Computed values

* amorphous HfO2 with 6.7 OH per nm², reaction O-H* + ZnEt2 → O-ZnEt* + C2H6 (ZnEt2 = diethylzinc) at a full inhibitor layer of (dimethylamino)trimethylsilane (bound by SiMe3(NMe2) + H* → SiC3H9* + C2H7N; 2.5 per nm²), less one molecule per cell,, 1.19 nm² cell, gas at 10 Pa: transition-state theory on rev-vdW-DF2//r2SCAN+rVV10 (remark: not checked against measurements; one patch of a glass that a learned potential made; with estimated vibrations) log10 of the net rate per site in s⁻¹, ignoring competing reactions (150 °C) 4.1, log10 of the net rate per site in s⁻¹, ignoring competing reactions (250 °C) 3.4, log10 of the net rate per site in s⁻¹, ignoring competing reactions (350 °C) 2.8